DFT results

CH2CHCH adsorbed on Al/Ni-terminated NiAl(110) precovered with 6.4 Al(CH3) per nm², 0.94 nm² cell / rev-vdW-DF2 (remark: this method missed its lab check on clean surfaces; the layer rearranges into a higher form than its reference, and a lower one may exist; an adsorbed state may be short-lived) / energy of formation from CH₄(g) and H₂(g) 4.62 eV / coverage-induced change in adsorption energy from the clean surface (positive if weaker) 1.24 eV
CH₃N(C)CH₂ adsorbed on the Ir (111) facet / rev-vdW-DF2 (remark: this method missed its lab check) / ΔEf (vs. CH₄(g), NH₃(g), H₂(g)) 2.58 eV
CN adsorbed on Ru(0001) with a precoverage of 7.9 CH nm⁻², 1.02 nm² cell / rev-vdW-DF2 (remark: this method missed its lab check on clean surfaces; the layer has a lower arrangement that the search missed) / ΔEf (vs. CH₄(g), NH₃(g), H₂(g)) 1.93 eV / coverage-induced change in adsorption energy from the clean surface (positive if weaker) 0.24 eV
an interstitial O2 molecule in amorphous InGaZnO4 of low density (5.53 g/cm³), at a site beside a void where it rests at charge 0 as a triplet O2 molecule, with O bonded to no metal, and O bonded to Zn at 2.28 Å, Fermi level at the conduction band minimum, against O2 gas / DFT (r2SCAN) (remark: a learned potential made the glass; not checked against measurements, and a related check on crystals missed; without dispersion; one site in one model) / ΔEf (charge 0) 0.16 eV / ΔEf (charge -1) -0.31 eV / ΔEf (charge -2) -0.38 eV
SiI₂OH on Ru/Si-terminated RuSi(110) (CsCl prototype) / r2SCAN+rVV10//rev-vdW-DF2 (remark: the same calculation in rev-vdW-DF2 missed its lab check) / E_f (vs. H₂O(g), SiH₄(g), HI(g), H₂(g)) -4.58 eV
BHN(CH₃)₂ adsorbed on the Mo (111) facet / RPBE//rev-vdW-DF2 (remark: the same calculation in rev-vdW-DF2 missed its lab check) / E_f (vs. BH₃(g), NH₃(g), CH₄(g), H₂(g)) 0.12 eV
Ir(cyclo[CCH2CH2CHCHCH2CH2CH])(EtCp) adsorbed on Si-terminated IrSi(011) (axes b < a < c) / rev-vdW-DF2 (remark: this method missed its lab check) / formation energy, ΔE_form, using solid Ir, CH₄ gas and H₂ gas as references 13.62 eV
nitrogen incorporated in place of oxygen in an amorphous In-Ga-O network (In-to-Ga ratio of 1 to 1), at an O site originally bonded to Ga at 1.84 Å, Ga at 1.84 Å, In at 2.18 Å, Fermi level at the conduction band minimum, against ½N2 and ½O2 / DD-PBE0 (remark: a learned potential made the glass; not checked against measurements, and a related check on crystals missed; one site in one model) / ΔEf (charge -1) 3.79 eV